Computed values

According to PET-MAD-S 1.6 (machine-learned potential), a 2D form of TaTeSe (+2.4% in-plane uniaxial strain perpendicular to the shortest lattice vector, other dimensions fixed) has a strain energy of 4.309 meV per atom and a 2D uniaxial stress σ (positive in tension) of 1.569 N/m. According to PET-OMat-S (machine-learned potential), SnGe3Se4 (space group C2/m) (+1% biaxial strain in the (001) plane, other dimensions held) has a strain energy of 1.701 meV per atom and a mean in-plane stress (negative in compression) of 1.110 GPa. According to PET-OMat-S (machine-learned potential), ScTaC2 (space group P63/mmc) (-0.5% biaxial strain in the (11-20) plane) has a strain energy of 0.774 meV per atom and a mean in-plane stress (negative in compression) of -2.144 GPa. At the Stillinger-Weber (force field) level, tetragonal Hg₄ZnTe₅ (space group I4̄m2, No. 119) (+2.25% (110) biaxial strain) shows a strain energy of 5.052 meV per atom and a mean in-plane stress (negative in compression) of 1.099 GPa. At the SevenNet-0 (machine-learned potential) level, cubic BiSi₃ (space group Im3̄m, No. 229) (-1% (001) biaxial strain) shows a strain energy of 2.504 meV per atom and a mean in-plane stress (negative in compression) of -1.960 GPa. At the vdW-DF2 level, orthorhombic GeSiO₄ (space group Cmmm, No. 65) (+0.8% (001) biaxial strain) shows a strain energy of 1.193 meV per atom and a mean in-plane stress (negative in compression) of 2.490 GPa. At the SevenNet-l3i5 (machine-learned potential) level, monoclinic GaAl₂B₂N₅ (space group Cm, No. 8) (-1% axial strain in the [001] direction) shows a strain energy of 0.771 meV per atom and a σ (uniaxial, tension positive) of -2.771 GPa. At the rigid-ion Morse (force field) level, SnSiO4 (space group Pmn21) (-1.2% biaxial strain in the (001) plane) shows a strain energy of 3.649 meV per atom and a mean in-plane stress (negative in compression) of -4.894 GPa. At the r2SCAN level, Hg2SSe (space group P3m1) (-3% biaxial strain in the (0001) plane) shows a strain energy of 13.09 meV per atom and a mean in-plane stress (negative in compression) of -2.474 GPa. According to PBEsol, KF (space group Fm-3m) (+1.5% uniaxial strain along [111], other dimensions held) has a strain energy of 0.318 meV per atom and a σ (uniaxial, tension positive) of 0.766 GPa. At the PBE level, tetragonal BaPbTi₂O₆ (space group P4/mmm, No. 123) (-1.5% (001) biaxial strain) (remark: doubtful: it includes the strain energy of another functional's geometry) shows a strain energy of 17.16 meV per atom. According to PBE, GeSi11 (space group Cm) (+3.6% biaxial strain in the (001) plane) has a strain energy of 28.58 meV per atom and a mean in-plane stress (negative in compression) of 5.855 GPa. According to PET-OMat-S (machine-learned potential), tetragonal MgZnO₂ (space group P4̄m2, No. 115) (-0.75% (001) biaxial strain) has a strain energy of 0.504 meV per atom and a mean in-plane stress (negative in compression) of -0.880 GPa. At the RPBE level, a sheet of ZrTiSe4 (+1% biaxial strain in its plane) shows a strain energy of 1.653 meV per atom and an average in-plane stress (tensile positive) of 0.705 N/m. According to PBE, monoclinic ZnSnO₃ (space group C2/m, No. 12) (+1.6% (100) biaxial strain) has a strain energy of 3.220 meV per atom and a mean in-plane stress (negative in compression) of 2.640 GPa. According to PBE, orthorhombic Zn₃SeTe₂ (space group Cmc2₁, No. 36) (+4.5% (001) biaxial strain) (remark: doubtful) has a strain energy of 30.24 meV per atom. At the rigid-ion Morse (force field) level, orthorhombic GeSi₂O₆ (space group C222, No. 21) (+2% axial strain in the [001] direction) shows a strain energy of 1.655 meV per atom and a σ (uniaxial, tension positive) of 1.837 GPa. According to PET-OMAD-S (machine-learned potential), monoclinic BaBiO3 (space group C2/m) (+1% uniaxial strain along [010], other dimensions held) has a strain energy of 0.857 meV per atom and a σ (uniaxial, tension positive) of 1.687 GPa. At the Stillinger-Weber (force field) level, trigonal Cd₄Hg₄Te₇Se (space group P3m1, No. 156) (+0.8% (101̄0) biaxial strain) shows a strain energy of 0.948 meV per atom and a mean in-plane stress (negative in compression) of 0.568 GPa. According to PBEsol, B4 MgO (+1.6% axial strain in the [0001] direction) has a strain energy of 0.488 meV per atom and a σ (uniaxial, tension positive) of 0.944 GPa. According to LDA, thiospinel CuTi₂S₄ (-2% (001) biaxial strain) has a strain energy of 6.694 meV per atom and a mean in-plane stress (negative in compression) of -3.318 GPa. According to PET-OMat-S (machine-learned potential), monoclinic SnSi₇Ge₈ (space group Pm, No. 6) (+2% biaxial (100) strain at constant perpendicular cell length) has a strain energy of 8.775 meV per atom and a mean in-plane stress (negative in compression) of 2.959 GPa. At the MACE-MPA-0 (machine-learned potential) level, monoclinic HfTiV₂O₈ (space group P2, No. 3) (-1.6% (001) biaxial strain) shows a strain energy of 4.416 meV per atom and a mean in-plane stress (negative in compression) of -3.616 GPa. At the PBE+D3 level, orthorhombic SnO (space group Pmn2₁, No. 31) (under +1.8% shear between [001] and [100]) (remark: doubtful: it relaxed to a cell whose proportions differ from the given one's by over 8%) shows a strain energy of 0.476 meV per atom and a shear stress σs of 0.406 GPa.